1. wurtzite AlN, aluminum self-interstitial, total magnetization (μB): 1 for q = 0, 0 for q = -1, metastable minimum for q = 0: DD-r²SCAN (remark: such values missed their lab check) vertical electron photoionization energy of the defect in charge state -1 2.09 eV, vertical PL energy, valence band hole captured by the defect at q = -1 4.56 eV, E_opt (vertical), hole photoionization to the valence band from charge 0 6.60 eV
2. argutite (GeO₂), molybdenum on the germanium site, total spin moment of 2 μB in the 0 charge state and 3 μB in the -1 charge state: DFT (r2SCAN) (remark: one charge would lose its carrier to a band; such energies were too low in their lab check) vertical electron photoionization energy of the defect in charge state -1 0.37 eV, vertical PL energy, valence band hole captured by the defect at q = -1 2.14 eV
3. zincblende GaAs, boron on the gallium site next to a vacant arsenic site, total magnetization (μB): 1 for q = 0, 0 for q = -1, metastable minimum for q = 0: hybrid DFT (HSE06) (remark: the same atoms are lower as another defect; a lower electronic state was found; the pair isn't bound at some charges; such energies were too low in their lab check) vertical electron photoionization energy of the defect in charge state -1 0.80 eV, vertical PL energy, valence band hole captured by the defect at q = -1 0.55 eV
4. bixbyite In₂O₃ (Ia-3), hydrogen in an interstitial position next to an oxygen self-interstitial, total magnetization (μB): 1 for q = +2, 0 for q = +1, metastable minimum for q = +1: HISS (remark: the pair isn't bound at some charges; the host also self-traps holes; such values missed their lab check) E_opt (vertical), hole photoionization to the valence band from charge +2 2.78 eV
5. beta-Ga2O3 (C2/m), Sr on Ga's site, on the Ga site with 6 O neighbours at a mean 2.00 Å, net spin 1 μB at charge 0 and 0 μB at charge -1: hybrid DFT (HSE06) (remark: the same atoms are lower as another defect; the host also self-traps holes; such energies were too low in their lab check) E_opt (vertical), hole photoionization to the valence band from charge 0 2.30 eV
6. monoclinic ZrO₂ (P2₁/c), selenium on the oxygen site, 4-fold Zr-coordinated O site, mean distance 2.21 Å, total magnetic moment 1 μB for q = +5 and 0 μB for q = +4: DD-r²SCAN (remark: it has rearranged away from the named sites; one charge is never the lowest (negative U); an unsure charge correction; the host also self-traps holes; such values missed their lab check) E_opt (vertical), hole photoionization to the valence band from charge +5 1.54 eV
7. sapphire (Al₂O₃), gallium on the aluminum site next to hydrogen in an interstitial position, total magnetization (μB): 1 for q = -2, 0 for q = -3, metastable minimum for q = -2: HISS (remark: it has rearranged away from the named sites; the pair isn't bound at some charges; such values missed their lab check) vertical electron photoionization energy of the defect in charge state -3 3.48 eV, vertical PL energy, valence band hole captured by the defect at q = -3 5.97 eV
8. rutile TiO2 (P42/mnm), Mg on Ti's site, net spin 0 μB at charge 0 and 1 μB at charge -1, in a metastable form at charge -1: hybrid DFT (HSE06) (remark: the same atoms are lower as another defect; one charge is never the lowest (negative U); depends on the cell's size; such energies were too low in their lab check) vertical electron photoionization energy of the defect in charge state -1 1.37 eV
9. m-HfO₂, nitrogen on the oxygen site next to tantalum on the hafnium site, 4-fold Hf-coordinated O site, mean distance 2.20 Å, total magnetic moment 1 μB for q = -1 and 2 μB for q = -2: DFT (r2SCAN) (remark: the pair isn't bound at some charges; one charge would lose its carrier to a band; such energies were too low in their lab check) vertical electron photoionization energy of the defect in charge state -2 0.58 eV
10. Si-I, zinc at a substitutional site next to carbon in an interstitial position, total magnetization (μB): 1 for q = -1, 0 for q = -2, metastable minimum for q = -1: HISS (remark: the same atoms are lower as another defect; such values missed their lab check) vertical electron photoionization energy of the defect in charge state -2 0.30 eV, vertical PL energy, valence band hole captured by the defect at q = -2 1.12 eV, E_opt (vertical), hole photoionization to the valence band from charge -1 1.38 eV
11. wurtzite GaN (P6₃mc), vacant gallium site next to fluorine in an interstitial position, total spin moment of 0 μB in the -2 charge state and 1 μB in the -3 charge state: DFT (r2SCAN) (remark: a lower electronic state was found; one charge is never the lowest (negative U); such energies were too low in their lab check) vertical electron photoionization energy of the defect in charge state -3 1.72 eV, vertical PL energy, valence band hole captured by the defect at q = -3 0.64 eV
12. MgO (Fm-3m), Hg on Mg's site, net spin 0 μB at charge 0 and 1 μB at charge -1: DFT (r2SCAN) (remark: such energies were too low in their lab check) vertical electron photoionization energy of the defect in charge state -1 2.11 eV, vertical PL energy, valence band hole captured by the defect at q = -1 3.58 eV
13. InGaZnO4 (P2/m), N on O's site next to Zn on Ga's site, with its cations ordered, on the O site with 1 Ga + 3 In neighbours at a mean 2.15 Å, net spin 1 μB at charge +3 and 2 μB at charge +2, in a metastable form at charge +2: HISS (remark: it has rearranged away from the named sites; an unsure charge correction; such values missed their lab check) vertical electron photoionization energy of the defect in charge state +2 1.74 eV, vertical PL energy, valence band hole captured by the defect at q = +2 2.30 eV